First-principles data

r2SCAN+rVV10 run on ZnRhB4C16N16 (C2/m) finished: shear modulus of elasticity = 9 GPa, Young modulus = 23 GPa
DFT (r2SCAN) run on LaPtSbO6 (P312) finished: shear modulus of elasticity = 54 GPa, Young modulus = 145 GPa
DFT (r2SCAN) run on Dy5Cd (C2/m) finished: shear modulus of elasticity = 26 GPa, Young modulus = 64 GPa
r2SCAN+rVV10 run on Ni6Zn3In (P2_1/m) finished: shear modulus of elasticity = 66 GPa, Young modulus = 177 GPa
DFT (r2SCAN) run on BaCu2SnSe4 (Ama2) finished: shear modulus of elasticity = 22 GPa, Young modulus = 55 GPa
r2SCAN+rVV10 run on SrAl2Te4 (I422) finished: shear modulus of elasticity = 18 GPa, Young modulus = 45 GPa
DFT (r2SCAN) run on Sc4TcGa (P2_1/m) finished: shear modulus of elasticity = 43 GPa, Young modulus = 110 GPa
r2SCAN+rVV10 run on V2Ru (I4/mmm) finished: shear modulus of elasticity = 117 GPa, Young modulus = 304 GPa
r2SCAN+rVV10 run on Sc2NiSi2 (C2/m) finished: shear modulus of elasticity = 78 GPa, Young modulus = 194 GPa
r2SCAN+rVV10 run on Sn2Ge3Te5 (R3m) finished: shear modulus of elasticity = 20 GPa, Young modulus = 50 GPa
DFT (r2SCAN) run on MoPt5 (Cmmm) finished: shear modulus of elasticity = 93 GPa, Young modulus = 251 GPa
DFT (r2SCAN) run on Ge2Te3 (P-1) finished: shear modulus of elasticity = 5 GPa, Young modulus = 13 GPa
r2SCAN+rVV10 run on Bi7IrAs8S24 (P1) finished: shear modulus of elasticity = 15 GPa, Young modulus = 41 GPa
r2SCAN+rVV10 run on Ba3ScSb3 (P21/c) finished: shear modulus of elasticity = 15 GPa, Young modulus = 38 GPa
r2SCAN+rVV10 run on LiCd2GaS4 (I-42m) finished: shear modulus of elasticity = 19 GPa, Young modulus = 51 GPa
DFT (r2SCAN) run on Zr2O (P-31m) finished: shear modulus of elasticity = 95 GPa, Young modulus = 241 GPa